First-principles data

r2SCAN gives InSc3S (Pm-3m, no. 221) an unscreened plasma frequency of 2.89 eV, an RMS Fermi velocity of 3.81 ×10⁵ m/s and a ρ·λ of 23.0 ×10⁻¹⁶ Ω m².

r2SCAN gives Co2ZrSc (P4/mmm, no. 123) an unscreened plasma frequency of 4.98 eV, an RMS Fermi velocity of 6.10 ×10⁵ m/s, a ρ·λ of 12.3 ×10⁻¹⁶ Ω m², a plasma frequency along the direction where it is lowest of 4.93 eV, a maximum plasma frequency of 5.00 eV and a ρλ product along the best axis of 12.1 ×10⁻¹⁶ Ω m².

r2SCAN gives Zn9Rh2Ca3 (Immm, no. 71) an unscreened plasma frequency of 3.95 eV, an RMS Fermi velocity of 4.92 ×10⁵ m/s, a ρ·λ of 17.0 ×10⁻¹⁶ Ω m², a plasma frequency along the direction where it is lowest of 2.81 eV, a maximum plasma frequency of 5.20 eV and a ρλ product along the best axis of 10.3 ×10⁻¹⁶ Ω m².

r2SCAN predicts that TiFe14Al (Cmmm) has an unscreened plasma frequency of 4.24 eV, an RMS Fermi velocity of 4.03 ×10⁵ m/s, a ρ·λ of 12.8 ×10⁻¹⁶ Ω m², a plasma frequency along the direction where it is lowest of 4.06 eV, a maximum plasma frequency of 4.45 eV and a ρλ product along the best axis of 11.2 ×10⁻¹⁶ Ω m².

r2SCAN gives Sc6Ge2As3Te (C2/m, no. 12) an unscreened plasma frequency of 2.78 eV, an RMS Fermi velocity of 4.72 ×10⁵ m/s, a ρ·λ of 32.5 ×10⁻¹⁶ Ω m², a plasma frequency along the direction where it is lowest of 2.38 eV, a maximum plasma frequency of 3.34 eV and a ρλ product along the best axis of 21.9 ×10⁻¹⁶ Ω m².

r2SCAN predicts that Sc3Ni8Ga4 (Fm-3m) has an unscreened plasma frequency of 3.17 eV, an RMS Fermi velocity of 2.68 ×10⁵ m/s and a ρ·λ of 14.5 ×10⁻¹⁶ Ω m².

r2SCAN gives SrPdCuAs2 (P4/nmm) an unscreened plasma frequency of 3.80 eV, an RMS Fermi velocity of 6.18 ×10⁵ m/s, a ρ·λ of 21.7 ×10⁻¹⁶ Ω m², a plasma frequency along the direction where it is lowest of 2.44 eV, a maximum plasma frequency of 4.32 eV and a ρλ product along the best axis of 17.2 ×10⁻¹⁶ Ω m².

r2SCAN predicts that BiSn3Zn4Sr2 (P-4m2, no. 115) has an unscreened plasma frequency of 4.62 eV, an RMS Fermi velocity of 9.82 ×10⁵ m/s, a ρ·λ of 24.9 ×10⁻¹⁶ Ω m², a plasma frequency along the direction where it is lowest of 1.30 eV, a maximum plasma frequency of 5.58 eV and a ρλ product along the best axis of 17.4 ×10⁻¹⁶ Ω m².

r2SCAN gives GaIr2MgBa2 (Ibam, no. 72) an unscreened plasma frequency of 2.73 eV, an RMS Fermi velocity of 4.51 ×10⁵ m/s, a ρ·λ of 33.8 ×10⁻¹⁶ Ω m², a plasma frequency along the direction where it is lowest of 1.45 eV, a maximum plasma frequency of 3.42 eV and a ρλ product along the best axis of 23.4 ×10⁻¹⁶ Ω m².

r2SCAN gives AlGa2La (Cmcm, no. 63) an unscreened plasma frequency of 3.77 eV, an RMS Fermi velocity of 6.03 ×10⁵ m/s, a ρ·λ of 22.9 ×10⁻¹⁶ Ω m², a plasma frequency along the direction where it is lowest of 2.88 eV, a maximum plasma frequency of 5.09 eV and a ρλ product along the best axis of 13.6 ×10⁻¹⁶ Ω m².

r2SCAN gives AgCuSr2N (P4/mmm, no. 123) an unscreened plasma frequency of 4.04 eV, an RMS Fermi velocity of 6.01 ×10⁵ m/s, a ρ·λ of 18.4 ×10⁻¹⁶ Ω m², a plasma frequency along the direction where it is lowest of 3.32 eV, a maximum plasma frequency of 5.19 eV and a ρλ product along the best axis of 11.2 ×10⁻¹⁶ Ω m².

r2SCAN gives In6PtRhBa2 (Immm, no. 71) an unscreened plasma frequency of 2.52 eV, an RMS Fermi velocity of 4.55 ×10⁵ m/s, a ρ·λ of 36.4 ×10⁻¹⁶ Ω m², a plasma frequency along the direction where it is lowest of 2.48 eV, a maximum plasma frequency of 2.58 eV and a ρλ product along the best axis of 35.6 ×10⁻¹⁶ Ω m².